DFT results

| Crystal | Symmetry | Case | Method | Remark | Result | expt. |
|---|---|---|---|---|---|---|
| indium(II) telluride | Fm-3m, no. 225 | [110] axis strained uniaxially by -2% | PBEsol | - | density of states within about 0.2 eV of the Fermi level 0.459 states/eV per atom; mean Fermi velocity 10.09 10⁵ m/s; energy relative to the unstrained cell 1.852 meV/atom; uniaxial stress, positive in tension -0.990 GPa | - |
| TiW6Al | R-3m, no. 166 | - | PET-OMat-S (machine-learned potential) | without LO-TO splitting | highest zone-center phonon 308 cm-1 | - |
| ScNiBi2 | P4/nmm | - | MGGAC | - | density of states within about 0.2 eV of the Fermi level 0.582 states/eV per atom | - |
| Ca2TeCl2 | P-3m1, no. 164 | - | PBEsol+D3(BJ) | - | calculated smallest direct gap 3.155 eV | - |
| NaSrTiBiO6 | F-43m | on the lattice of NaSrZrBiO6 | WC | - | calculated band gap 0.0 eV | - |
| MgZnPbCrO6 | R3, no. 146 | - | r2SCAN | - | volume 12 Å³/atom | - |
| NbSiC2 | R3m | - | PET-OMat-S (machine-learned potential) | - | elastic constant C44 47.65 GPa; Poisson's ratio (Hill average) 0.314; longitudinal speed of sound in a polycrystal 7.736 km/s; transverse speed of sound in a polycrystal 4.029 km/s; elastic Debye temperature 578.8 K | - |
| InAl2B5N8 | P3m1 | - | LDA (VWN) | - | density of states within about 0.4 eV of the Fermi level 0.189 states/eV per atom | - |
| Ge7C | Pmm2, no. 25 | - | LDA | - | density of states within about 0.2 eV of the Fermi level 0.067 states/eV per atom | - |
| FePt5 | C2/m, no. 12 | - | MS-PBEl | doubtful: it includes the strain energy of another functional's geometry | formation energy -0.2 eV/atom | - |
| trimanganese dinitride | I4/mmm, no. 139 | (001)-plane biaxial strain: +1% | PET-OMat-S (machine-learned potential) | not the ground state | energy relative to the unstrained cell 2.150 meV/atom; mean in-plane stress, positive in tension 3.305 GPa | - |
| wurtzite gallium monophosphide | P6_3mc, no. 186 | under +1.5% shear between [1-100] and [0001] | PBEsol | doubtful | electron effective mass 0.18 m_e | unstrained GaP (zincblende, F-43m): electron mass 0.35 m_e (X minimum) |
| FeCu7 | Fm-3m, no. 225 | - | HSE06 | not the ground state | bulk modulus 106 GPa | - |
| C6H4S4 | P-1 | - | r2SCAN+rVV10 | - | calculated band gap 1.8 eV | - |
| SrAuO2 | C2/m, no. 12 | [010] axis strained uniaxially by -0.5% | MS-B86bl | - | energy relative to the unstrained cell 0.220 meV/atom; uniaxial stress, positive in tension -0.679 GPa | - |
| Y8P4TeSe3 | Imm2, no. 44 | external pressure of 1 GPa | r2SCAN | - | volume 24 Å³/atom | - |